Q: What does PBEsol (partly with r²SCAN force constants) + T-matrix give for P on the Al site (P_Al) in AlN (neutral charge state) (remark: not checked against measurements)?
A: The lowest resonance frequency in phonon scattering from the phase shifts, including broad resonances is 4.1 THz.

Task: estimate the HISS result for interstitial oxygen close to the interface of SiO₂ with the (001) face of silicon (model 3) (2.4 Å deep in the amorphous SiO₂ measured from interface #1, number of Si bonds 2 for charge 0 e and 2 for charge -2 e) (remark: one site in one model; shallow levels aren't counted; the defect moves or rebonds away from this site; its depth differs with its charge).
Answer: charge state of lowest formation energy with EF at the silicon valence band edge 0.00 e and equilibrium defect charge for the Fermi level at EC of Si -1 e